| Compound | Case | Method | Remark | Zinc-67 quadrupolar coupling C_Q [MHz] | Asymmetry parameter of the nuclear quadrupole interaction |
|---|---|---|---|---|---|
| reduced-density amorphous InGaZnO4 (ρ = 5.53 g cm⁻³) | Zn atom (bonded to 4 O; 2.43 Å from the defect) at interstitial H (charge +1; as a hydroxyl; nearest metals Zn at 2.4 Å, Ga at 2.5 Å, Ga at 2.5 Å, In at 2.6 Å and In at 3.0 Å) | r2SCAN meta-GGA | such values missed their lab check; a learned potential made the glass | -26.1 | 0.19 |